Computed values

With r²SCAN, we obtain for bulk diffusion of Si in Ir (remark: this method missed its lab check) a migration energy of the Si–vacancy pair on Ir sites of 1.70 eV.